| compound | symmetry | functional | result |
|---|---|---|---|
| TlCoCl3 | #62 | r²SCAN+U | formation energy per atom -1.10 eV atom⁻¹ |
| ordered CrW0.5Mo0.5O4 | #5 | r2SCAN | calculated density 6.89 g/cm³; decomposition energy (negative if stable) 174 meV atom⁻¹; crystal binding energy relative to isolated atoms 5.76 eV atom⁻¹ |